DFT results

Ba2MnPdO6 (space group R-3m) was studied in r2SCAN+U, where its average atomic basin volume of barium from Bader analysis equals 21.8 Å^3, its average atomic basin volume of manganese from Bader analysis equals 6.7 Å^3, its average atomic basin volume of palladium from Bader analysis equals 10.7 Å^3 and its average atomic basin volume of oxygen from Bader analysis equals 12.1 Å^3.

Ba11Bi9O30 (space group P-1) was studied in DFT-r2SCAN, where its average atomic basin volume of barium from Bader analysis equals 23.9 Å^3, its average atomic basin volume of bismuth from Bader analysis equals 14.2 Å^3 and its average atomic basin volume of oxygen from Bader analysis equals 14.9 Å^3.

Within DFT-r2SCAN, LiTaO2F2 (space group P21/c) is found to have an average atomic basin volume of lithium from Bader analysis of 3.2 Å^3, an average atomic basin volume of tantalum from Bader analysis of 8.9 Å^3, an average atomic basin volume of oxygen from Bader analysis of 13.9 Å^3 and an average atomic basin volume of fluorine from Bader analysis of 14.0 Å^3.

Tl3CaPu2Te6 (space group C2/m) was studied in r2SCAN+rVV10, where its average atomic basin volume of thallium from Bader analysis equals 32.1 Å^3, its average atomic basin volume of calcium from Bader analysis equals 15.0 Å^3, its average atomic basin volume of plutonium from Bader analysis equals 22.8 Å^3 and its average atomic basin volume of tellurium from Bader analysis equals 43.7 Å^3.

Within DFT-r2SCAN, Er2Mo2C3 (space group C2/m) is found to have an average atomic basin volume of erbium from Bader analysis of 14.7 Å^3, an average atomic basin volume of molybdenum from Bader analysis of 16.5 Å^3 and an average atomic basin volume of carbon from Bader analysis of 12.9 Å^3.

Within DFT-r2SCAN, GdY3Ag4 (space group P4/mmm) is found to have an average atomic basin volume of gadolinium from Bader analysis of 19.9 Å^3, an average atomic basin volume of yttrium from Bader analysis of 17.2 Å^3 and an average atomic basin volume of silver from Bader analysis of 30.1 Å^3.

Within DFT-r2SCAN, LaPt2Zn (space group R-3m) is found to have an average atomic basin volume of lanthanum from Bader analysis of 21.1 Å^3, an average atomic basin volume of platinum from Bader analysis of 24.2 Å^3 and an average atomic basin volume of zinc from Bader analysis of 13.3 Å^3.

Within DFT-r2SCAN, Sc2SiC (space group C2/c) is found to have an average atomic basin volume of scandium from Bader analysis of 10.8 Å^3, an average atomic basin volume of silicon from Bader analysis of 27.4 Å^3 and an average atomic basin volume of carbon from Bader analysis of 17.5 Å^3.

Within r2SCAN+rVV10, BaAg2GeSe2S2 (space group C2) is found to have an average atomic basin volume of silver from Bader analysis of 21.7 Å^3, an average atomic basin volume of barium from Bader analysis of 26.6 Å^3, an average atomic basin volume of germanium from Bader analysis of 13.7 Å^3, an average atomic basin volume of selenium from Bader analysis of 30.1 Å^3 and an average atomic basin volume of sulfur from Bader analysis of 27.5 Å^3.

Within r2SCAN+U, MgCr3(SO4)6 (space group R3) is found to have an average atomic basin volume of magnesium from Bader analysis of 4.6 Å^3, an average atomic basin volume of chromium from Bader analysis of 7.5 Å^3, an average atomic basin volume of sulfur from Bader analysis of 3.4 Å^3 and an average atomic basin volume of oxygen from Bader analysis of 15.0 Å^3.

Within DFT-r2SCAN, Ba4PdRe2O12 (space group C2/m) is found to have an average atomic basin volume of barium from Bader analysis of 22.2 Å^3, an average atomic basin volume of palladium from Bader analysis of 15.1 Å^3, an average atomic basin volume of rhenium from Bader analysis of 8.6 Å^3 and an average atomic basin volume of oxygen from Bader analysis of 12.8 Å^3.

PbBiBS4 (space group P21) was studied in r2SCAN+rVV10, where its average atomic basin volume of lead from Bader analysis equals 25.2 Å^3, its average atomic basin volume of bismuth from Bader analysis equals 24.2 Å^3, its average atomic basin volume of boron from Bader analysis equals 3.9 Å^3 and its average atomic basin volume of sulfur from Bader analysis equals 27.5 Å^3.

Li5Ni3Sn2O10 (space group P-1) was studied in r2SCAN+U, where its average atomic basin volume of lithium from Bader analysis equals 3.0 Å^3, its average atomic basin volume of nickel from Bader analysis equals 8.3 Å^3, its average atomic basin volume of tin from Bader analysis equals 9.6 Å^3 and its average atomic basin volume of oxygen from Bader analysis equals 12.9 Å^3.

Mg4NiAg2 (space group R-3m) was studied in DFT-r2SCAN, where its average atomic basin volume of magnesium from Bader analysis equals 7.1 Å^3, its average atomic basin volume of nickel from Bader analysis equals 24.3 Å^3 and its average atomic basin volume of silver from Bader analysis equals 38.5 Å^3.

Within DFT-r2SCAN, Tl2Se2O5 (space group P1) is found to have an average atomic basin volume of thallium from Bader analysis of 32.8 Å^3, an average atomic basin volume of selenium from Bader analysis of 17.4 Å^3 and an average atomic basin volume of oxygen from Bader analysis of 16.7 Å^3.

Na2RaFeV2O8 (space group C2/m) was studied in r2SCAN+U, where its average atomic basin volume of sodium from Bader analysis equals 9.3 Å^3, its average atomic basin volume of radium from Bader analysis equals 26.2 Å^3, its average atomic basin volume of iron from Bader analysis equals 9.1 Å^3, its average atomic basin volume of vanadium from Bader analysis equals 7.4 Å^3 and its average atomic basin volume of oxygen from Bader analysis equals 16.0 Å^3.

Ba3Sr7Ga4 (space group C2/m) was studied in DFT-r2SCAN, where its average atomic basin volume of barium from Bader analysis equals 38.5 Å^3, its average atomic basin volume of strontium from Bader analysis equals 29.5 Å^3 and its average atomic basin volume of gallium from Bader analysis equals 62.6 Å^3.

Rb2PbHfTe4 (space group P2/m) was studied in r2SCAN+rVV10, where its average atomic basin volume of rubidium from Bader analysis equals 30.1 Å^3, its average atomic basin volume of lead from Bader analysis equals 27.1 Å^3, its average atomic basin volume of hafnium from Bader analysis equals 15.8 Å^3 and its average atomic basin volume of tellurium from Bader analysis equals 46.7 Å^3.

Within r2SCAN+rVV10, VTe4I (space group P-1) is found to have an average atomic basin volume of vanadium from Bader analysis of 10.6 Å^3, an average atomic basin volume of tellurium from Bader analysis of 34.0 Å^3 and an average atomic basin volume of iodine from Bader analysis of 42.3 Å^3.

WRh5 (space group Cmmm) was studied in DFT-r2SCAN, where its average atomic basin volume of tungsten from Bader analysis equals 12.7 Å^3 and its average atomic basin volume of rhodium from Bader analysis equals 14.3 Å^3.

Within DFT-r2SCAN, Ba2ZnSbO6 (space group R-3m) is found to have an average atomic basin volume of barium from Bader analysis of 22.9 Å^3, an average atomic basin volume of zinc from Bader analysis of 8.0 Å^3, an average atomic basin volume of antimony from Bader analysis of 8.8 Å^3 and an average atomic basin volume of oxygen from Bader analysis of 13.6 Å^3.

Within DFT-r2SCAN, La6In5Bi (space group Immm) is found to have an average atomic basin volume of lanthanum from Bader analysis of 26.2 Å^3, an average atomic basin volume of indium from Bader analysis of 35.0 Å^3 and an average atomic basin volume of bismuth from Bader analysis of 39.6 Å^3.

SrLaIn4 (space group Imm2) was studied in DFT-r2SCAN, where its average atomic basin volume of strontium from Bader analysis equals 20.9 Å^3, its average atomic basin volume of lanthanum from Bader analysis equals 27.2 Å^3 and its average atomic basin volume of indium from Bader analysis equals 31.6 Å^3.

RbAgZn2Cl6 (space group C2/c) was studied in r2SCAN+rVV10, where its average atomic basin volume of rubidium from Bader analysis equals 27.9 Å^3, its average atomic basin volume of silver from Bader analysis equals 23.7 Å^3, its average atomic basin volume of zinc from Bader analysis equals 12.6 Å^3 and its average atomic basin volume of chlorine from Bader analysis equals 31.8 Å^3.

Within DFT-r2SCAN, Ag5SeO6 (space group C2/m) is found to have an average atomic basin volume of silver from Bader analysis of 17.0 Å^3, an average atomic basin volume of selenium from Bader analysis of 6.7 Å^3 and an average atomic basin volume of oxygen from Bader analysis of 10.7 Å^3.

Ti5AgAl4 (space group P4/mmm) was studied in DFT-r2SCAN, where its average atomic basin volume of titanium from Bader analysis equals 12.9 Å^3, its average atomic basin volume of silver from Bader analysis equals 21.0 Å^3 and its average atomic basin volume of aluminum from Bader analysis equals 19.3 Å^3.

Fe2Pt3Cu2 (space group Cmmm) was studied in DFT-r2SCAN, where its average atomic basin volume of iron from Bader analysis equals 10.3 Å^3, its average atomic basin volume of platinum from Bader analysis equals 17.6 Å^3 and its average atomic basin volume of copper from Bader analysis equals 10.6 Å^3.

Zr6NbZn5 (space group Immm) was studied in DFT-r2SCAN, where its average atomic basin volume of zirconium from Bader analysis equals 16.9 Å^3, its average atomic basin volume of niobium from Bader analysis equals 22.9 Å^3 and its average atomic basin volume of zinc from Bader analysis equals 20.2 Å^3.

W2MoMn5B2 (space group P4/mbm) was studied in DFT-r2SCAN, where its average atomic basin volume of tungsten from Bader analysis equals 15.4 Å^3, its average atomic basin volume of molybdenum from Bader analysis equals 14.6 Å^3, its average atomic basin volume of manganese from Bader analysis equals 10.3 Å^3 and its average atomic basin volume of boron from Bader analysis equals 9.0 Å^3.

Within r2SCAN+rVV10, C12H14N2O6S (space group C2/c) is found to have an average atomic basin volume of carbon from Bader analysis of 8.8 Å^3, an average atomic basin volume of hydrogen from Bader analysis of 6.2 Å^3, an average atomic basin volume of oxygen from Bader analysis of 15.8 Å^3, an average atomic basin volume of nitrogen from Bader analysis of 11.3 Å^3 and an average atomic basin volume of sulfur from Bader analysis of 4.5 Å^3.

Ca2RuCu3Ga4 (space group P-4m2) was studied in DFT-r2SCAN, where its average atomic basin volume of calcium from Bader analysis equals 13.6 Å^3, its average atomic basin volume of ruthenium from Bader analysis equals 21.5 Å^3, its average atomic basin volume of copper from Bader analysis equals 17.4 Å^3 and its average atomic basin volume of gallium from Bader analysis equals 18.2 Å^3.

Within r2SCAN+rVV10, TlLa2CuSe4 (space group Cmcm) is found to have an average atomic basin volume of thallium from Bader analysis of 31.2 Å^3, an average atomic basin volume of lanthanum from Bader analysis of 21.8 Å^3, an average atomic basin volume of copper from Bader analysis of 15.3 Å^3 and an average atomic basin volume of selenium from Bader analysis of 34.1 Å^3.